Q: What does r2SCAN meta-GGA give for NaBiS2 [No. 166]?
A: The softest optical mode frequency at q = 0 (negative if unstable) is 78.47 1/cm.

Q: What does DFT (PBE) give for α-quartz SiO2 [P3221] (at 3 GPa)?
A: The softest optical mode frequency at q = 0 (negative if unstable) is 130.4 1/cm, the average ε∞ is 2.533, the static refractive index n(0) averaged over directions is 1.591 and the optical anisotropy Δn (ne − no) is 0.011.
Experiment gives SiO2 (quartz (amethyst), P3121) at ambient pressure a size of the birefringence of 0.009 (single crystal). Experiment gives SiO2 (quartz, P3121) at ambient pressure a refractive index of 1.553 (at 589.3 nm, 293 K). Experiment gives SiO2 (α-quartz, P3121) at ambient pressure an electronic permittivity of 2.4.

Task: estimate the DFT (PBEsol) result for GaAl2PAs2 [No. 156] ([0001] axis strained uniaxially by -1%).
Answer: softest optical mode frequency at q = 0 (negative if unstable) 59.56 1/cm, average ε∞ 10.26 and static refractive index n(0) averaged over directions 3.203

Q: What does DFT (PBE) give for MgHgO2 [No. 156]?
A: The softest optical mode frequency at q = 0 (negative if unstable) is 46.17 1/cm.

Task: estimate the PET-OMAD-S (machine-learned potential) result for W3Mo5 [No. 5].
Answer: softest optical mode frequency at q = 0 (negative if unstable) 103.8 1/cm

Q: What does DFT (PBE) give for CsO [No. 71]?
A: The softest optical mode frequency at q = 0 (negative if unstable) is 62.75 1/cm.

Q: What does PBE+D3(BJ) give for 3R-MoSSe (biaxially strained by -3% in the (0001) plane)?
A: The softest optical mode frequency at q = 0 (negative if unstable) is 208.7 1/cm.

Q: What does PET-MAD-S 1.6 (machine-learned potential) give for Th2Sn [I4/mcm]?
A: The softest optical mode frequency at q = 0 (negative if unstable) is 38.16 1/cm.

Q: What does DFT-LDA give for alpha-GaN?
A: The softest optical mode frequency at q = 0 (negative if unstable) is 139.8 1/cm and the average ε∞ is 5.686.
As measured, it has an electronic permittivity of 5.35.

Q: What does PET-OMAD-S (machine-learned potential) give for Pb2MgBr6 [No. 164]?
A: The softest optical mode frequency at q = 0 (negative if unstable) is -106.8 1/cm.

Q: What does PBE+D3(BJ) give for HfPtS4 [P2/m]?
A: The softest optical mode frequency at q = 0 (negative if unstable) is -80.73 1/cm.

Task: estimate the DFT (PBE) result for In4SbAs2P [No. 111].
Answer: softest optical mode frequency at q = 0 (negative if unstable) 48.11 1/cm

Q: What does PET-OMat-S (machine-learned potential) give for MnCoAlSn [No. 216]?
A: The softest optical mode frequency at q = 0 (negative if unstable) is 100.2 1/cm.

Task: estimate the MACE-MPA-0 (machine-learned potential) result for CuMn4FeS8 [No. 216].
Answer: softest optical mode frequency at q = 0 (negative if unstable) 99.70 1/cm

Q: What does r2SCAN meta-GGA give for NaCl-type MgSe ([110] axis strained uniaxially by -0.75%)?
A: The softest optical mode frequency at q = 0 (negative if unstable) is 177.9 1/cm, the average ε∞ is 5.757 and the static refractive index n(0) averaged over directions is 2.399.
In the lab, unstrained MgSe (rock salt, Fm-3m) shows a refractive index of 2.44 (at 589 nm). In the lab, unstrained MgSe (rock-salt, Fm-3m) shows an electronic permittivity of 5.95.

Task: estimate the PBE+D3(BJ) result for Ga2TeSe [No. 164] (biaxially strained by +3.6% in the (0001) plane).
Answer: softest optical mode frequency at q = 0 (negative if unstable) 12.79 1/cm

Q: What does PET-OMat-S (machine-learned potential) give for Ir2GeSi [No. 4]?
A: The softest optical mode frequency at q = 0 (negative if unstable) is 84.57 1/cm.

Q: What does DFT (PBE) give for ScIn2GaO6 [No. 146]?
A: The softest optical mode frequency at q = 0 (negative if unstable) is 133.6 1/cm, the average ε∞ is 4.821, the static refractive index n(0) averaged over directions is 2.196 and the optical anisotropy Δn (ne − no) is -0.064.

Task: estimate the SevenNet-l3i5 (machine-learned potential) result for Ba2SrZr3O9 [No. 123].
Answer: softest optical mode frequency at q = 0 (negative if unstable) -53.17 1/cm

Task: estimate the PET-MAD-S 1.6+D3(BJ) (machine-learned potential) result for Sc2InGaY2N6 [No. 5].
Answer: softest optical mode frequency at q = 0 (negative if unstable) 89.54 1/cm

Q: What does PET-OMat-S (machine-learned potential) give for cubic SrTiO3 [No. 221] (+3% [001] uniaxial strain, lateral dimensions fixed)?
A: The softest optical mode frequency at q = 0 (negative if unstable) is -249.4 1/cm.

Q: What does DFT (PBEsol) give for Cs2AgSbF6 [Fm-3m]?
A: The softest optical mode frequency at q = 0 (negative if unstable) is 19.65 1/cm, the average ε∞ is 3.209, the static refractive index n(0) averaged over directions is 1.791 and the optical anisotropy Δn (ne − no) is 0.000.

Q: What does DFT (PBEsol) give for Ti3Al [P63/mmc] (-2.25% biaxial strain in the (0001) plane, other dimensions held)?
A: The softest optical mode frequency at q = 0 (negative if unstable) is 145.4 1/cm.

Task: estimate the SevenNet-0+D3(BJ) (machine-learned potential) result for CdHg2Te3 [No. 156].
Answer: softest optical mode frequency at q = 0 (negative if unstable) 16.49 1/cm

Task: estimate the PET-OMat-S (machine-learned potential) result for FeCo3Se8 [No. 148].
Answer: softest optical mode frequency at q = 0 (negative if unstable) 106.9 1/cm

Task: estimate the DFT (PBEsol) result for CdZnSe2 [P3m1].
Answer: softest optical mode frequency at q = 0 (negative if unstable) 40.28 1/cm

Task: estimate the SevenNet-0 (machine-learned potential) result for Li2Fe2PAs [No. 99].
Answer: softest optical mode frequency at q = 0 (negative if unstable) 148.9 1/cm

Task: estimate the DFT (PBEsol) result for TaNbV2O10 [No. 6] (biaxially strained by +1.2% in the (100) plane).
Answer: softest optical mode frequency at q = 0 (negative if unstable) 28.66 1/cm, average ε∞ 5.774 and static refractive index n(0) averaged over directions 2.403

Task: estimate the PET-OMAD-S (machine-learned potential) result for GaAlSb2 [No. 26].
Answer: softest optical mode frequency at q = 0 (negative if unstable) 39.08 1/cm

Task: estimate the PET-OMat-S (machine-learned potential) result for Ru3Ni [No. 71].
Answer: softest optical mode frequency at q = 0 (negative if unstable) -108.2 1/cm

Task: estimate the PET-OMat-S (machine-learned potential) result for wurtzite InN [No. 186] (+1.5% [1-100] uniaxial strain, lateral dimensions fixed).
Answer: softest optical mode frequency at q = 0 (negative if unstable) 88.45 1/cm

Q: What does MACE-MPA-0 (machine-learned potential) give for Pt2MgCoO4 [No. 10]?
A: The softest optical mode frequency at q = 0 (negative if unstable) is 68.10 1/cm.